Compound, Symmetry, Theory, Result
BaCa2MgSi2O8, "P-3m1, #164", DFT-r2SCAN, valence-band hole effective mass within the ab plane 1.7 m0; mh* (∥ c) 12 m0
C11H19NO6, "P-1, #2", r²SCAN+rVV10, m*h (16° off [011]) 3.3 m0; m*h (9° off [01−1]) 7.5 m0
CsTcO4, Pnma, DFT-r2SCAN, "b-axis hole mass mh,b 6.9 m0; hole mass along the a-axis 31 m0; mh* (∥ c) 32 m0"
Li4VTe3O12, "P2, #3", DFT-r2SCAN, "m*h (5° off [10−1]) 10 m0; b-axis hole mass mh,b 37 m0"
Rb2SrNpTe4, "P2/m, #10", r²SCAN+rVV10, "hole mass along the a-axis 0.42 m0; b-axis hole mass mh,b 3.0 m0"
SnH2I2, "C2/m, #12", r²SCAN+rVV10, "b-axis hole mass mh,b 0.54 m0; m*h (7° off [10−1]) 0.62 m0; m*h (7° off [101]) 1.7 m0"
orthorhombic caesium sulphate, -, DFT-r2SCAN, "hole mass along the a-axis 5.5 m0; b-axis hole mass mh,b 17 m0"
NaMnVSe3, "P21/m, #11", DFT-r2SCAN, "b-axis hole mass mh,b 0.30 m0; mh* along [101] 37 m0"
BiFe2GaO6, C2/c, r²SCAN+U, "mh at 6° to the (100) plane normal 2.1 m0; mh at 6° to [001] 4.0 m0; b-axis hole mass mh,b 8.1 m0"
Bi3AsS3, "P21/m, #11", r²SCAN+rVV10, "b-axis hole mass mh,b 0.091 m0; hole mass along the a-axis 0.17 m0; effective hole mass along the ab-plane normal 1.1 m0"
NaSrBiCl6, P-31c, r²SCAN+rVV10, valence-band hole effective mass within the ab plane 15 m0; mh* (∥ c) 18 m0
BaYMgNbO6, "P1, #1", DFT-r2SCAN, mh at 26° to the (001) plane normal 1.9 m0; m*h (10° off [1−1−1]) 5.7 m0; m*h (21° off [01−1]) 7.2 m0
ZnTi2Sn2O7, "C2/c, #15", r²SCAN+rVV10, "m*h (11° off [101]) 0.99 m0; m*h (10° off [10−1]) 2.2 m0; b-axis hole mass mh,b 2.7 m0"
GaSbS3, "P21/c, #14", r²SCAN+rVV10, "m*h (20° off [101]) 0.95 m0; b-axis hole mass mh,b 1.3 m0; m*h (7° off [10−1]) 1.6 m0"
TlAg2AlSe4, "I-4, #82", r²SCAN+rVV10, valence-band hole effective mass within the ab plane 1.1 m0; mh* (∥ c) 1.0 m0
Cd2(BO3)F, "Pnma, #62", DFT-r2SCAN, "hole mass along the a-axis 2.3 m0; mh* (∥ c) 2.3 m0; b-axis hole mass mh,b 17 m0"
Ti2IBr2Cl, Pmn21, r²SCAN+U+rVV10, "hole mass along the a-axis 5.1 m0; b-axis hole mass mh,b 7.7 m0"
starkeyite (MgSO4·4H2O), -, r²SCAN+rVV10, "mh at 14° to the (001) plane normal 15 m0; hole effective mass at 14 degrees from the crystallographic a direction 27 m0; b-axis hole mass mh,b 30 m0"
C7H6ClNO3S, P21/c, r²SCAN+rVV10, "b-axis hole mass mh,b 2.3 m0; mh* (∥ c) 27 m0"
AgPtF4, "I4/mcm, #140", DFT-r2SCAN, valence-band hole effective mass within the ab plane 3.1 m0; mh* (∥ c) 2.5 m0
Sn(SO4)2·2H2O, P21/c, r²SCAN+rVV10, "b-axis hole mass mh,b 4.5 m0; mh at 16° to the (001) plane normal 7.2 m0; hole effective mass at 16 degrees from the crystallographic a direction 22 m0"
LiAg2(BF4)F2, "P1, #1", DFT-r2SCAN, m*h (7° off [1−10]) 2.2 m0; m*h (14° off [110]) 5.0 m0
Li2Rh2GeO6, "C2/m, #12", DFT-r2SCAN, "b-axis hole mass mh,b 1.9 m0; hole effective mass at 3 degrees from the crystallographic a direction 4.1 m0"
Ba4Co2S4I5, "I4/m, #87", r²SCAN+rVV10, mh* (∥ c) 1.0 m0
neptunyl difluoride, "R-3m, #166", r²SCAN+rVV10, valence-band hole effective mass within the ab plane 49 m0
EuSnF7, "P21, #4", DFT-r2SCAN, "b-axis hole mass mh,b 34 m0"
BaSrMgSb2, Cmc21, r²SCAN+rVV10, "mh* (∥ c) 0.21 m0; hole mass along the a-axis 0.93 m0; b-axis hole mass mh,b 1.2 m0"
PrCrTeO6, "P-31c, #163", r²SCAN+U, valence-band hole effective mass within the ab plane 6.1 m0; mh* (∥ c) 13 m0
Tl2BaRuF8, "P2/m, #10", DFT-r2SCAN, "b-axis hole mass mh,b 4.0 m0"
C11H12Cl2N6O, "P-1, #2", r²SCAN+rVV10, m*h (11° off [1−10]) 6.2 m0; mh at 11° to the (001) plane normal 23 m0; m*h (11° off [110]) 50 m0
AgCr(SO4)2, C2/m, r²SCAN+U, "m*h (4° off [10−1]) 5.4 m0; b-axis hole mass mh,b 10 m0; m*h (2° off [101]) 15 m0"
DyHoO2Te, P21/m, DFT-r2SCAN, "b-axis hole mass mh,b 0.21 m0; mh at 7° to [001] 2.0 m0; mh at 7° to the (100) plane normal 10 m0"